Simulation summary

- ordered In₀.₂₅Ga₀.₅Al₀.₂₅As in Pm, neutral Vac_As (next to 3 Ga and 1 In), 32-atom supercell: DFT-PBE mean outward shift of the defect site's first shell of neighbours -0.181 Å, largest shift of a host atom 0.954 Å
- sapphire (Al₂O₃), neutral Vac_Al, 40-atom supercell: DFT-PBE mean outward shift of the defect site's first shell of neighbours 0.163 Å, largest shift of a host atom 0.226 Å
- ordered ZnSe₀.₅Te₀.₅ in R3m, neutral Vac_Zn (next to 1 Se and 3 Te), 28-atom supercell: DFT-PBEsol mean outward shift of the defect site's first shell of neighbours -0.251 Å, largest shift of a host atom 0.293 Å
- HfSnO₄ in Pmn2₁, neutral Vac_O (next to 3 Hf), 24-atom supercell: DFT-PBE mean outward shift of the defect site's first shell of neighbours 0.017 Å, largest shift of a host atom 0.073 Å
- AuCu3-type YIn₃ in Pm3̄m, neutral Y_In, 32-atom supercell: DFT-r2SCAN mean outward shift of the defect site's first shell of neighbours 0.025 Å, largest shift of a host atom 0.136 Å
- Ba3ZrTi2O9 in Cmm2, neutral Ba vacancy (site 2 of 2), 30-atom cell: DFT-PBEsol mean outward shift of the defect site's first shell of neighbours 0.074 Å, largest shift of a host atom 0.097 Å
- ordered Ge₀.₂₅Si₀.₇₅ in P1, neutral Vac_Ge (site 2 of 3), 24-atom supercell: DFT-PBEsol (remark: doubtful: the cell, or its vacuum, may be too small for this result) mean outward shift of the defect site's first shell of neighbours 0.153 Å, largest shift of a host atom 0.791 Å
- SrMg₂CS in P3m1, neutral Vac_S, 30-atom supercell: DFT-PBEsol mean outward shift of the defect site's first shell of neighbours -0.058 Å, largest shift of a host atom 0.178 Å
- SnSi7 in P-43m, neutral Sn vacancy, 64-atom cell: DFT-r2SCAN mean outward shift of the defect site's first shell of neighbours -0.270 Å, largest shift of a host atom 0.270 Å
- 4H-GeC in P63mc, neutral C vacancy (site 1 of 2), under -2% of biaxial strain in the (0001) plane, 32-atom cell: DFT-PBEsol mean outward shift of the defect site's first shell of neighbours -0.035 Å, largest shift of a host atom 0.053 Å
- ScGaGeSiO₇ in P1, neutral Vac_O (site 5 of 7), 33-atom supercell: DFT-r2SCAN mean outward shift of the defect site's first shell of neighbours -0.372 Å, largest shift of a host atom 0.615 Å
- FeSe in P4/nmm, neutral Vac_Fe, 32-atom supercell at -1.5% (001) epitaxial strain: rev-vdW-DF2 (remark: doubtful) mean outward shift of the defect site's first shell of neighbours -0.024 Å, largest shift of a host atom 0.043 Å